Computed values

Formula & Symmetry & Theory & Result \\
\hline
Ca4ZnAl & P4/mmm & PBEsol & bulk modulus 27 GPa \\
Au8MnCu3 & C2/m, #12 & HSE06 & computed band gap 0.00 eV \\
AlSnTe3 & P-31m, #162 & SCAN & computed band gap 0.68 eV \\
Ti2NbBi & P4/mmm, #123 & PBEsol & density of states within about 0.2 eV of the Fermi level 0.783 states/eV per atom; mean Fermi velocity 3.227 10⁵ m/s; shear modulus (Hill average) 63.89 GPa; Young's modulus (Hill average) 164.2 GPa; elastic constant C11 205.9 GPa; elastic constant C12 97.41 GPa \\